{"compound": "Al2SrC2", "space_group": "#164", "method": "MN12-SX", "calculated bandgap [eV]": 1.16}
{"compound": "ScIn2N3", "space_group": "Cmc21", "system": "on the lattice of ScGa2N3", "method": "AK13", "calculated bandgap [eV]": 2.10}
{"compound": "Hg4PbSe2Te3", "space_group": "#119", "method": "DFT-HSE06", "calculated bandgap [eV]": 0.50}
{"compound": "beta-WO3", "space_group": "#60", "method": "M08-SO", "calculated bandgap [eV]": 5.83, "experimental value": "WO3 (P21/c): band gap = 2.75 eV (crystalline)"}
{"compound": "Ga3Sc2YN6", "space_group": "#164", "system": "on the lattice of YSc2Al3N6", "method": "LDA (VWN)", "calculated bandgap [eV]": 0.24}
{"compound": "ZnCuBa2Ge2", "space_group": "#187", "method": "DFT-r2SCAN", "calculated bandgap [eV]": 0.00}
{"compound": "RbAsS2", "space_group": "#9", "method": "DFT (LDA)", "calculated bandgap [eV]": 1.78}
{"compound": "SrCdF4", "space_group": "Cmc21", "method": "DFT-r2SCAN", "calculated bandgap [eV]": 4.51}